Computed values

MnRhPdZn (F-43m) by r²SCAN => elastic constant (C11) 218 GPa, elastic constant (C12) 143 GPa, elastic constant (C44) 98.8 GPa
BiAs (bismuth arsenide) (R3m, rhombohedral) by r2SCAN+rVV10 => electrons per atom (filled shells, As 4p) 3.6, band centre from the Fermi level (filled shells, As 4p) -2.87 eV
Zr3Au2Zn4 (C2/m) by r²SCAN => shear modulus 52.3 GPa, Young's modulus 137 GPa, Poisson ratio 0.31, density 9.86 g/cm³, hydrostatic bulk modulus 118 GPa, universal anisotropy index 0.73
Sr$_{2}$Pd$_{6}$ZnAs (C2/m, monoclinic) by r²SCAN => electrons per atom (filled shells, Pd 4d) 9.5, band centre from the Fermi level (filled shells, Pd 4d) -2.72 eV, electrons per atom (filled shells, Zn 3d) 10, band centre from the Fermi level (filled shells, Zn 3d) -7.08 eV, electrons per atom (filled shells, As 4s) 1.6, band centre from the Fermi level (filled shells, As 4s) -11.99 eV
HfGaAl6 (Cmmm) by r²SCAN => elastic constant (C44) 24.7 GPa, elastic constant (C55) 77.9 GPa, elastic constant (C66) 74.6 GPa
K3ZnMn2F9 (P-3m1) by r2SCAN+U => electrons per atom (filled shells, F 2p) 5.8, band centre from the valence band top (filled shells, F 2p) -4.22 eV
Y$_{5}$Sn$_{11}$ (Immm, orthorhombic) by r²SCAN => states at the Fermi level 0.40 per eV per atom
Cs$_{2}$TlGaCl$_{6}$ (Fm$\bar{3}$m, cubic) by r2SCAN+rVV10 => mean Bader basin volume (Cs) 39.8 Å³, mean Bader basin volume (Tl) 27.8 Å³, mean Bader basin volume (Ga) 9.0 Å³, mean Bader basin volume (Cl) 31.6 Å³
MnPd3Sb (P4/mmm) by r²SCAN => net spin moment (with spin-orbit coupling) 4.20 μB per formula unit
Cs(HF)(H$_{2}$PO$_{4}$) (Pbca, orthorhombic) by r²SCAN => formation energy -1.93 eV/atom
La$_{3}$RuSn (Pm, monoclinic) by r²SCAN => net spin moment (with spin-orbit coupling) 0.44 μB per formula unit
V$_{2}$RuN (P6$_{3}$/mmc, hexagonal) by r²SCAN => elastic constant (C11) 516 GPa, elastic constant (C12) 159 GPa, elastic constant (C13) 177 GPa, elastic constant (C33) 547 GPa, elastic constant (C44) 103 GPa